isolated Cr adatom at a close-packed step edge of Cu(100) | transition-state theory on PBEsol with r²SCAN+rVV10's prefactor (remark: the same calculation in r2SCAN+rVV10 missed its lab check on barriers) | jump rate per path over the step edge to the lower terrace at 25 °C: 0.077 s⁻¹ | jump rate per path over the step edge to the lower terrace at 100 °C: 43 s⁻¹ | jump rate per path over the step edge to the lower terrace at 250 °C: 60000 s⁻¹ | jump rate per path over the step edge to the lower terrace at 400 °C: 3.3e+06 s⁻¹
single Al adatom at an Zn-substituted B-type step of Al(111), with every second edge atom replaced by Zn | transition-state theory on PBEsol with r²SCAN+rVV10's prefactor (remark: the same calculation in r2SCAN+rVV10 missed its lab check on barriers; the adatom is metastable, as it's lower once it enters or rearranges the surface; the added element's arrangement is assumed; only a scale, as the barrier is under 3 kT) | jump rate per path over the step edge to the lower terrace at 400 °C: 1.9e+11 s⁻¹
isolated W adatom at the A-type step (square microfacet) of Ag(111) | transition-state theory on RPBE with r²SCAN+rVV10's prefactor (remark: the same calculation in r2SCAN+rVV10 missed its lab check on barriers; the adatom is metastable, as it's lower once it enters or rearranges the surface) | jump rate per path over the step edge to the lower terrace at 25 °C: 39000 s⁻¹ | jump rate per path over the step edge to the lower terrace at 100 °C: 1.3e+06 s⁻¹ | jump rate per path over the step edge to the lower terrace at 250 °C: 6.6e+07 s⁻¹ | jump rate per path over the step edge to the lower terrace at 400 °C: 6e+08 s⁻¹
a single Ta adatom at a B step (with a triangular microfacet) of Hf(0001) | transition-state theory on PBEsol (remark: the same calculation in r2SCAN+rVV10 missed its lab check on barriers; the search for paths was incomplete; the adatom is metastable, as it's lower once it enters or rearranges the surface; a saddle lies slightly off the traced path) | jump rate per path over the step edge to the lower terrace at 25 °C: 2.7e-13 s⁻¹ | jump rate per path over the step edge to the lower terrace at 100 °C: 2.5e-08 s⁻¹ | jump rate per path over the step edge to the lower terrace at 250 °C: 0.011 s⁻¹ | jump rate per path over the step edge to the lower terrace at 400 °C: 15 s⁻¹